Computed values

1. gas-phase reaction Ge(acac)2 + H2O → Ge(OH)(acac) + Hacac, acac: acetylacetonato: ωB97M-V (remark: not checked against measurements; the barrier from the reactants' complex may be much higher) one-step enthalpic barrier at 298 K, measured from the isolated reactants 33.8 kJ mol⁻¹, Δ‡G (one step, 298 K, 1 bar, from separated reactants) 77 kJ mol⁻¹, Δ‡G (one step, 500 K, 1 bar, from separated reactants) 107 kJ mol⁻¹, Δ‡G (one step, 700 K, 1 bar, from separated reactants) 137 kJ mol⁻¹, entropic term ΔS‡ of the one-step barrier at 298 K and 1 bar, measured from separated reactants -144 J/(mol K)
2. an isolated pair of neutral Kr and Lu atoms, lowest electronic state found, relative to the separate atoms: scalar-relativistic MP2 (remark: not checked against measurements) E_int at R = 0.6 Å 1592.7 eV, E_int at R = 0.7 Å 887.1 eV, E_int at R = 0.8 Å 530.1 eV, E_int at R = 0.9 Å 331.6 eV, E_int at R = 1 Å 212.4 eV, E_int at R = 1.1 Å 139.4 eV
3. amorphous InZnO_x (In/Zn = 1/3), O atom (of a hydroxyl; neighbours Zn at 1.97 Å (which has 4 O), Zn at 2.07 Å (4 O), Zn at 2.15 Å (4 O); H at 1.006 Å; 1.01 Å from the defect) at interstitial H (charge +1; as a hydroxyl; nearest metals Zn at 2.4 Å, Zn at 2.5 Å, Zn at 2.6 Å, In at 2.7 Å and Zn at 2.8 Å): HSE06 on r²SCAN geometries (remark: such values missed their lab check; a learned potential made the glass; includes a lasting rearrangement of the glass) ¹⁷O quadrupole coupling constant (C_Q) -4.29 MHz, asymmetry parameter η of the electric field gradient tensor 0.38
4. o-HfO2 [Pca2_1], Zr_Hf center, most stable geometry for each charge state: HSE06 (remark: not checked against measurements) lowest eigenvalue of the elastic dipole tensor in charge state 0 (positive for lattice expansion) 0.4 eV, middle principal value of the elastic dipole tensor Pij at q = 0 (positive = expands the crystal) 0.5 eV, largest eigenvalue of the defect force-dipole tensor at charge 0 (positive when the defect expands the lattice) 0.7 eV
5. amorphous In-Ga-Zn oxide (In:Ga:Zn = 4:1:1), O atom (bonded to 3 In; 3.57 Å from the defect) at interstitial H (charge -1; as H on metal; nearest metals In at 1.8 Å, In at 1.9 Å, Zn at 3.1 Å, In at 3.3 Å and Ga at 3.3 Å): r2SCAN (remark: not checked against measurements; a learned potential made the glass; usually not the lowest form at this charge; without the cell's charged background, about 0.2 eV higher per unit of positive charge; with the core hole its sign may differ) ΔEB(O 1s, initial state) with respect to the pristine-film O average -0.40 eV, O 1s binding energy shift in the initial-state approximation, relative to the same atom without the defect 0.00 eV
6. initially bare a-Al2O3 after replacement of 0.9 O/nm² with F (2 F per O replaced), A = 1.11 nm² per surface cell: r²SCAN+rVV10 (remark: a rebuilt layer, which a real surface needn't reach; one patch of a glass that a learned potential made; the slab may be too thin) avg. Bader partial charge, added F on 2 Al -0.91 e, d_F-Al (avg.), added F bound to 2 Al 1.847 Å
7. thermal ALD of RhSi on Si-terminated MnP-type RhSi(011) (axes b < a < c) from [RhCl(CO)2]2, then SiH4, then H2, doses: 10 Pa for 2 s then 100 Pa for 10 s then 100 Pa for 10 s, with 5 s purges: a mean-field microkinetic model on r²SCAN+rVV10//rev-vdW-DF2 (worse than guessing on published processes) (remark: this model missed its lab check; growth from the precursor alone may be false; the model has no sink for the precursor's carbon, so any that stays limits growth; some by-products' volatility is assumed; saturation is unsure, as dense layers rebuild the surface; self-limited growth; the amount may depend on the film's assumed reach) net growth per cycle of rhodium at a deposition temperature of 300 °C 26 atoms/nm², net growth per cycle of silicon at a deposition temperature of 300 °C 34 atoms/nm², net growth per cycle of rhodium at a deposition temperature of 400 °C 29 atoms/nm², net growth per cycle of silicon at a deposition temperature of 400 °C 39 atoms/nm²
8. Si nitride Si-N bond cleavage by HF2⁻ (Si(NHSiH3)(NH2)2-NHSiH3 cluster, aqueous phase), microsolvated by 3 extra waters, 1 mol/L etchant, associative route, not the most favorable path found: r²SCAN-D4/SMD//B3LYP-D4 (remark: this method missed its lab check; ωB97M-V's Si-N barriers are far below those from measured etch rates) Gibbs free energy barrier at 25 °C (largest rise from the reactants or any preceding minimum) 61.9 kJ mol⁻¹
9. the gas-phase dissociative ionization e⁻ + Rh(thd)(CO) → Rh(thd) + CO⁺ + 2 e⁻, thd: 2,2,6,6-tetramethyl-3,5-heptanedionato: PBE0-D3(BJ)//ωB97X-D3(BJ) (remark: not checked against measurements; a ground state's spin is unsure) thermodynamic energy threshold E_thr at 0 K 16.39 eV
10. ZrO2 [Pca21], N on O's site, on the 4a site with 3 Zr + 1 O neighbours at a mean 2.23 Å: HSE06 (remark: a charge may not be stable; not checked against measurements) ZPL (e⁻ capture at q = 0) 3.36 eV, reorganisation energy λ for electron capture by a centre of charge 0 1.21 eV, average phonon energy for electron capture in charge state 0 55 meV, lower bound to the Huang-Rhys S factor for electron capture at a centre in charge state 0 22.0, classical barrier for nonradiative electron capture in the 0 charge state 0.95 eV, emission maximum assuming radiative electron capture by a center of charge 0 2.15 eV
11. cleavage of the Si–N bond of the silicon nitride cluster model Si(NH2)3-NHSiH3 by H3PO4 in aqueous solution, associative pathway, 3 additional explicit waters, etchant concentration 1 mol/L: DLPNO-CCSD(T)/CBS//B3LYP-D4 plus ωB97M-V/SMD solvation (remark: this method missed its lab check) relative Gibbs energy of intermediate 3 (adduct, 25 °C, separated reactants = 0) -17.8 kJ mol⁻¹, Gibbs free energy of the fourth transition state (2 H transfers) relative to the separated reactants at 25 °C -2.1 kJ mol⁻¹, ΔG(separated reactants → adduct Int4) at 25 °C -41.2 kJ mol⁻¹, relative Gibbs energy of transition state 5 (Si–N scission, 25 °C, separated reactants = 0) -15.8 kJ mol⁻¹, Gibbs free energy of the product complex relative to the separated reactants at 25 °C -90.0 kJ mol⁻¹
12. α-cristobalite SiO2(101) with 4.9 single silanols per nm², band of the bend of OH bonded to Mo (one mode per cell) at the reacting site after the step O-MoCl4* + H2O + H2O → O-MoCl3(OH)* + HCl + H2O (earlier: MoCl5 binds at O-H and loses Cl as HCl), 1.6 nm² cell: r²SCAN+rVV10 (remark: such values missed their lab check in r2SCAN+rVV10; the product may have lower forms) harmonic vibrational frequency 857 cm^-1, harmonic wavenumber with deuterium substituted for hydrogen 629 cm^-1
13. K adatom on free-standing bicrystalline graphene with a pentagon-heptagon tilt boundary, θ = 21.8°, at the relaxed adatom position: r²SCAN+rVV10 K Bader charge 0.91 e, shortest K–C interatomic distance 2.92 Å
14. H-covered Si0.5Ge0.5(100) surface (2×1, 1 H on each dimer atom), etch step (*GeH)(*Si)2SiF + HF(g) → (*Si)2SiF2 + *GeH2 (HF breaking the Si-Ge dimer bond), Si site with initial bond lengths Si–F 1.62 Å, Si–Si 2.35 and 2.36 Å, Si–Ge 2.46 Å, cleavage of the 2.46 Å bond, 1.22 nm² surface cell: r²SCAN+rVV10 (remark: one random arrangement of the alloy) difference in outward supercell dipole between the transition state and the starting surface (TS minus surface) 0.08 e Å, Hirshfeld partial charge on the reacting germanium in the transition state -0.01 e, Hirshfeld partial charge on the reacting silicon in the transition state 0.24 e, Hirshfeld partial charge on the reacting fluorine in the transition state -0.09 e, Hirshfeld partial charge on the reacting hydrogen in the transition state 0.11 e, out-of-plane dipole change per cell with the reaction products still adsorbed (relative to the surface before reaction, positive outwards) -0.01 e Å
15. an isolated pair of neutral La and Tl atoms, lowest electronic state found, head-on collision, by centre-of-mass energy: scalar-relativistic MP2 (remark: not checked against measurements) r_min at 300 eV 1.049 Å, r_min at 3000 eV 0.580 Å
16. decomposition of surface-bound SiCl3CH3 to SiCl2CH3* and Cl* on Ru/Si-terminated CsCl-type RuSi (110): harmonic transition-state theory on r²SCAN+rVV10//rev-vdW-DF2 (remark: the same calculation in rev-vdW-DF2 missed its lab check on barriers; DFT didn't follow the whole path) log10(kf/s⁻¹) at 200 °C 3.9, log10(kf/s⁻¹) at 300 °C 5.3, log10(kf/s⁻¹) at 400 °C 6.3, common logarithm of the rate constant of the back reaction in s⁻¹ per site, at 300 °C and unit coverages -1.2, log10 γ at 300 °C, γ = reaction probability per gas-surface collision -5.9